r2SCAN+rVV10 gives the band of the antisymmetric Si-N stretch of NH bonded to two Si (one mode per cell) at the reacting site before the step N-H* + Hf(OMe)4 → N-Hf(OMe)3* + MeOH on β-phase Si3N4 (0001) surface with areal densities of 6.0 NH2/nm² and 6.0 NH/nm² (1.5 nm² cell) a mean length of the stretching bonds of 1.709 Å and a Cartesian force constant between the bond's two atoms (along the bond) of 20.4 eV/Å².
LAK on r2SCAN geometries gives a Zn atom (neighbours O at 1.90, 1.94, 2.03 and 2.04 Å; nearest metal In at 2.87 Å; 4.36 Å from the defect) at an O vacancy holding two H (charge +1; as two H on metals; the missing O was bonded to 2 In and 1 Ga; nearest metals Ga at 1.7 Å, In at 2.0 Å, In at 2.4 Å, Ga at 3.3 Å and Zn at 3.9 Å) in amorphous InGaZnO4 of low density (4.75 g/cm³) (remark: a learned potential made the glass; the structure isn't a minimum in HSE06; this form is never the stable one in HSE06) a net s spin on the atom (in its PAW sphere) of 0.003 electrons, a net p spin on the atom (in its PAW sphere) of 0.004 electrons and a net d spin on the atom (in its PAW sphere) of 0.002 electrons.
RPBE//rev-vdW-DF2 predicts that the reaction SiCl2N(C(CH3)(NCH3))(CH3)* → Me-amd* + SiCl2* on Si-terminated CoSi2(111) (Me-amd: N,N'-dimethylacetamidinate) (remark: not checked against measurements) has a reaction energy (each species adsorbed separately) of 0.15 eV.
ωB97M-V//ωB97X-D3(BJ) gives the gas-phase dissociative electron attachment e⁻ + BF3(OMe2) → BF3⁻ + Me2O (remark: not checked against measurements) a thermochemical threshold energy at 0 K of 1.18 eV.
HSE06 predicts that Cu on the Ba site in tetragonal BaTiO3 in P4mm (remark: the perfect host is probably unstable at 0 K) has a distance from the Cu atom to its nearest neighbour, O (charge +1) of 1.83 Å, a displacement of the Cu atom from the lattice site (charge +1) of 1.52 Å, a distance from the Cu atom to its nearest neighbour, O (charge 0) of 1.95 Å, a displacement of the Cu atom from the lattice site (charge 0) of 1.40 Å, a distance from the Cu atom to its nearest neighbour, O (charge -1) of 2.17 Å and a displacement of the Cu atom from the lattice site (charge -1) of 1.02 Å.
transition-state theory on optB88-vdW//r2SCAN+rVV10 gives the reaction O-H* + Hf(NMe2)4 → O-Hf(NMe2)3* + HNMe2 (Hf(NMe2)4 = tetrakis(dimethylamido)hafnium) on OH-terminated disordered RuO2 layer on Ru(0001) at 3.8 OH/nm², modelling native ruthenium oxide (1.57 nm² cell, gas at 10 Pa) (remark: r2SCAN+rVV10 missed its lab check on sticking probabilities; a structure isn't fully relaxed; includes a change of the surface's moments; includes a rearrangement of the surface; its electronic state is in doubt; one patch of a glass that a learned potential made) a Arrhenius activation energy of the reaction from the adsorbed state (250 °C) of 0.16 eV and a log10 of the rate constant of the reaction from the adsorbed state in s⁻¹ (250 °C) of 12.0.
B3LYP-D4/C-PCM gives the solute Si(OH)3-CH2Cl in liquid H2O (before any attack on the bond shown by the dash) a Si-C distance (bond to the leaving group) of 1.867 Å.
PBE0-D3(BJ)//ωB97X-D3(BJ) gives dissociative electron capture by gaseous RuF2 to give RuF⁻ and atomic fluorine (remark: not checked against measurements) a thermochemical threshold energy at 0 K of 3.90 eV.
ωB97X-D3(BJ) predicts that gaseous Si(NEt2)(OMe)3⁺ (doublet, cation of: (diethylamino)trimethoxysilane) has a zero-point energy of 7.357 eV.
harmonic transition-state theory on RPBE//rev-vdW-DF2 gives the MoBr4* + SiCl3* → MoBr3* + SiBrCl3* step on the (110) surface of Mo3Si with Si termination (remark: an adsorbed state has a lower form, perhaps behind a barrier; a lower minimum than the products' lies just after the saddle) a log10 of the backward rate constant in s⁻¹ (300 °C, per site at unit coverages) of 8.2.
scalar-relativistic PBE0 gives an isolated neutral C–Cs atom pair (lowest electronic state found, classical scattering by the repulsive part of the potential, by centre-of-mass energy) (remark: not checked against measurements) a momentum-transfer cross section (at 100 eV) of 3.14 Å², a momentum-transfer cross section (at 300 eV) of 1.75 Å², a momentum-transfer cross section (at 1000 eV) of 0.812 Å² and a momentum-transfer cross section (at 3000 eV) of 0.351 Å².
r2SCAN molecular dynamics predicts that one impact of a neutral 5 eV Ar atom on graphite(0001) slab (incident at 60° from the normal, on a line that passes 1.80 Å from C at the top and 0.95 Å from C at the top, slab at 0 K, depths below the host's highest atom, negative above it) (remark: the total energy wasn't well conserved; one trajectory, not a mean) has a kinetic energy of the projectile (at 72.8 fs) of 3.61 eV, a kinetic energy of the projectile (at 88.4 fs) of 3.61 eV, a kinetic energy of the projectile (at 104 fs) of 3.74 eV, a kinetic energy of the projectile (at 119.6 fs) of 3.81 eV, a kinetic energy of the projectile (at 150.7 fs) of 3.84 eV and a kinetic energy of the projectile (at 166.3 fs) of 3.85 eV.
r2SCAN-D4//ωB97X-D3(BJ) predicts that the gas-phase dissociation InMe(SiMe3) → In(SiMe3) + CH3 (remark: not checked against measurements) has a bond dissociation energy at 0 K of 1.43 eV.
r²SCAN gives the CsCl-type IrAl(110) / O (3.2 atoms/nm²) / CsCl-type IrAl(110) stack (listed from the bottom up, close-packed rows parallel) (remark: an idealized interface) a net Bader charge per area of the O of -5.2 e/nm².
r2SCAN ΔSCF on r2SCAN+rVV10 geometries predicts that a C atom (in C5H5; bonded to H and 2 C) of the adsorbed product of the step RuCp2 → Ru(C5H5)* + C5H5* on bare Cu(111) (coverage 1.14 per nm²) (remark: its lab check passed, but had no case like this; the product may have lower forms) has a core-level C 1s binding energy (from the Fermi level, calibrated to one measured line) of 284.24 eV.
ωB97M-V/SMD//B3LYP-D4 predicts that the third transition state in the aqueous cleavage of the Si-O bond of SiF3-OSiH3 (a cluster model of SiO2) by water (helped by F⁻) (3 further explicit waters, etchant at 1 mol/L, associative path; at this point: 2 H transfers) has a Si-O Wiberg bond order (bond to the leaving group) of 0.50, an intrinsic atomic orbital charge on the central Si of 1.95 e and an intrinsic atomic orbital charge on the leaving O of -1.00 e.
ωB97M-V/SMD//B3LYP-D4 with 12 explicit outer waters predicts that the aqueous equilibrium [Ni(H2O)6]²⁺ + C5H5N ⇌ [Ni(C5H5N)(H2O)5]²⁺ + H2O (ligand, in any protonation state: pyridine) (remark: this method missed its lab check; the method's mean absolute error on like measurements is 1.8 log units) has a log10 of the binding constant at 25 °C of 6.0 and a standard Gibbs energy of reaction at 25 °C of -34.5 kJ/mol.
r2SCAN+rVV10 gives the reaction Hf(NMe2)* + F* + HNMe2(g) → Hf(NMe2)2* + HF(g) at a top Hf atom (originally bonded to 5 F and 1 O) on amorphous HfO2 surface with an F coverage of 6.7 nm⁻² (1.19 nm² cell) (remark: not checked against measurements; one patch of a glass that a learned potential made; the surface is metastable, as it has a lower form) a reaction energy of the ligand's uptake of 0.80 eV.
rev-vdW-DF2 gives the reaction Ni(tmeda)* + O* → Ni(CH3N(CH3)CH2CHN(CH3)CH3)* + OH* on Ni(111) (tmeda: tetramethylethylenediamine) a C-H distance in the transition state (breaking bond) of 1.60 Å, a H-O distance in the transition state (forming bond) of 1.16 Å, a magnitude of the transition state's imaginary frequency (rigid slab) of 1119 cm-1, a net Bader charge on the adsorbate in the transition state of -0.27 e and a zero-point correction to the forward barrier of -0.20 eV.
B2GP-PLYP-D3(BJ)//ωB97X-D3(BJ) gives gaseous Si(OH)(OtBu) (name: (tert-butoxo)(hydroxo)silicon) (remark: not checked against measurements) a vertical ionization energy of 8.96 eV and an adiabatic ionization energy of 8.30 eV.
HSE06-D3(BJ)//r2SCAN+rVV10 gives the reaction Ge-H* + SiMe3(NMe2) → Ge-SiMe3* + HNMe2 (ligand exchange on a hydrogen-ended surface) on Ge(111) whose outermost Ge atoms each hold one H (1.25 nm² cell) (remark: not checked against measurements) an activation barrier (from the adsorbed state) of 1.02 eV, a transition-state energy (relative to the separated reactants) of 0.48 eV, a reverse barrier (from the adsorbed products) of 1.15 eV and an overall barrier (largest rise from any state to a later one, desorption included) of 1.02 eV.
r2SCAN on r2SCAN+rVV10 geometries gives one H2O molecule in CH2-bridged OSG (SiCOH) with CH2 at 25% of the bridging sites (modeled as Si32C16O48H32) (at one cell's bottleneck, in a ring of 9 Si, 1 C and 8 O atoms, centred 2.16 Å from the nearest atom of the undisturbed glass, closest contact H to O 1.68 Å) (remark: not checked against measurements; the glass is a bond-switching model) a barrier to permeation (highest point of the easiest path through the glass, relative to the free gas) of 0.49 eV and a barrier to diffusion (highest point of the easiest path through the glass, relative to the lowest site) of 0.87 eV.
PBE0-D3(BJ)/SMD//B3LYP-D4 predicts that HF2⁻-induced splitting of the Ti–N bond in the oxidized titanium nitride surface model Ti(OH)3-NH2 under aqueous conditions (3 further explicit waters, etchant at 1 mol/L, a path on which the metal first binds the new group) (remark: this method missed its lab check; includes the metal's uptake of water; the metal may hold too few waters) has a Gibbs energy of the reactant complex relative to the separated reactants (25 °C) of 6.8 kJ/mol, a Gibbs energy of the first transition state relative to the separated reactants (Ti-F forms, 25 °C) of 14.0 kJ/mol, a Gibbs energy of the first intermediate relative to the separated reactants (with the bond whole and a new group other than water on the metal, 25 °C) of -32.0 kJ/mol, a Gibbs energy of the second transition state relative to the separated reactants (Ti-F forms, 25 °C) of -10.2 kJ/mol, a Gibbs energy of the second intermediate relative to the separated reactants (with the bond whole and a new group other than water on the metal, 25 °C) of -58.3 kJ/mol and a Gibbs energy of the third transition state relative to the separated reactants (Ti-N breaks, 25 °C) of -30.8 kJ/mol.
PBEsol + transition-state theory with r2SCAN vibrations predicts that the Hf vacancy on Hf/Si-terminated FeB-type HfSi(110) (ideal cut) (remark: the same calculation in r2SCAN missed its lab check on pure metals' adatoms; a lower path may exist; another, rearranged cut of this plane is lower; this ideal face wouldn't be stable in equilibrium) has a log10 of the defect's own diffusion coefficient in cm²/s at 300 °C (across [001]) of -39.3.
r2SCAN-D4//ωB97X-D3(BJ) gives the gas-phase dissociative electron attachment e⁻ + BH(NHMe)2 → B(NHMe)2⁻ + H (remark: not checked against measurements) a thermochemical threshold energy at 0 K of 4.35 eV.
r²SCAN predicts that a threefold-coordinated Ge atom with one dangling bond and three Ge neighbours, near the interface between Al2O3 and Ge(001) (0.7 Å into the Ge from interface 1, the upper (001) face of Ge against Al2O3, total charge +1, reaction: Ge-H + H on an anion → bare Ge + H2) (remark: one path at one site in one model; an end point may not be fully relaxed; not checked against measurements) has a reverse barrier of 1.38 eV.
LAK ΔSCF on r2SCAN geometries predicts that an In atom (neighbours O at 2.08, 2.11, 2.11, 2.14 and 2.34 Å; nearest metal In at 3.30 Å; 2.76 Å from the defect) at interstitial H (charge +1; as a hydroxyl; nearest metals Ga at 2.4 Å, In at 2.7 Å, In at 2.8 Å, Ga at 2.9 Å and Zn at 3.0 Å) in amorphous In-Ga-Zn-O (In:Ga:Zn = 2:1:1) (remark: not checked against measurements; a learned potential made the glass; without the cell's charged background, about 0.2 eV higher per unit of positive charge) has a core-level In 3d binding-energy shift (relative to its element's mean in the defect-free film) of -0.05 eV.
optB88-vdW//rev-vdW-DF2 gives the reaction Ni(tmeda)Cl2* → Ni(CH3N(CH2)CH2CH2N(CH3)CH3)Cl2* + H* on Al/Ni-terminated NiAl(110) (tmeda: tetramethylethylenediamine) (remark: the same calculation in rev-vdW-DF2 missed its lab check; the barrier may be too low, as DFT didn't follow the whole path) an activation barrier from the adsorbed reactant of 1.43 eV and an energy of the transition state relative to the gas-phase reactant of -0.33 eV.
r2SCAN+rVV10 gives the reaction O-H* + MoCl5 → O-MoCl4* + HCl at a full inhibitor layer of (3-aminopropyl)triethoxysilane (bound by APTES + H* → SiC7H18NO2* + C2H6O; 1.4 per nm²), less one molecule per cell, on amorphous SiO2 with 4.1 OH per nm² (1.45 nm² cell) (remark: an unconfirmed saddle; one patch of a glass that a learned potential made; the slab has a lower form) a Bader charge of the reacting O atom at the transition state of -1.35 e, a Bader charge of the reacting H atom at the transition state of 0.51 e, a Bader charge of the reacting Mo atom at the transition state of 2.19 e and a Bader charge of the reacting Cl atom at the transition state of -0.51 e.
r2SCAN+rVV10 on rev-vdW-DF2 geometries predicts that an ordered monolayer of the alcohol C4H10O (R-OH → RO* + ½ H2, R = butyl) on clean tungsten (110) surface (remark: this kind of calculation missed its lab check) has a packing density with the lowest energy per molecule (out of 3.54, 4.04 and 4.72) of 3.54 molecules/nm².
DD-PBE0 on HSE06 geometries gives a pair made of Fe on the Ga site and a H interstitial in wurtzite GaN in P6_3mc (charge +1, spin 5/2, about C3v symmetry, nucleus: Ga with 4 N at 1.93 to 2.08 Å, 4.29 Å from the atom with the most spin) a quadrupole coupling eQVzz/h of ⁶⁹Ga of 30.9 MHz and a net spin on the atom (in its Voronoi cell) of 0.020 electrons.
r2SCAN+rVV10 predicts that the polar Pca2₁ phase of HfO2 with 6.25 cat.% Sc and compensating vacancies on 1.56% of O sites ((001) film at +2% biaxial strain, one quasi-random Hf30Sc2O63 cell, single domain, axis 1 the long one and 3 along the polarization as counted from fluorite) (remark: not checked against measurements) has an elastic constant C44 of 86 GPa, an elastic constant C55 of 73 GPa and an elastic constant C66 of 108 GPa.